DFT results

oxygen vacancy in low-density amorphous InGaZnO₄ (4.75 g/cm³), mean over O sites bonded to 1 In + 2 Zn
functional: DFT (r2SCAN)
remark: a learned potential made the glass; not checked against measurements
energy relative to the average O site (charge +2): -0.25 eV